* clean Si(111)-2×2 with adatoms, band of the rock of SiH3 bonded to Si (4 modes per cell) at the reacting site after the step Si2H6(g) → SiH3* + SiH3* (at an adatom and the nearest rest atom (bare Si and bare Si)), 1.5 nm² surface cell: r2SCAN+rVV10 (remark: the product may have lower forms) harmonic wavenumber (intensity-weighted mean) 499 cm-1, harmonic wavenumber with D in place of H 385 cm-1